DFT results

1. Ir2InSi2 (space group I4/mmm): r²SCAN Fermi-level DOS projected onto Ir 5d orbitals (per eV per Ir atom) 0.28, Fermi-level DOS projected onto In 5s orbitals (per eV per In atom) 0.082, Fermi-level DOS projected onto In 5p orbitals (per eV per In atom) 0.26, Fermi-level DOS projected onto Si 3p orbitals (per eV per Si atom) 0.13